DFT results

LuBi<sub>3</sub>O<sub>6</sub> (space group Pc, no. 7) was studied in r²SCAN, where its magnetization M equals 0.0 Bohr magnetons per atom.

Within r²SCAN+D4, Ho<sub>3</sub>N<sub>2</sub> (space group P-3m1, no. 164) (remark: 4f moments left out) is found to have a magnetization M of 0.0 Bohr magnetons per atom.

Within r²SCAN+rVV10, AgPbF<sub>3</sub> (space group Pnma, no. 62) is found to have a magnetization M of 0.0 Bohr magnetons per atom.

AgPdO<sub>2</sub> (space group Pmmm, no. 47) was studied in SCAN, where its magnetization M equals 0.0 Bohr magnetons per atom.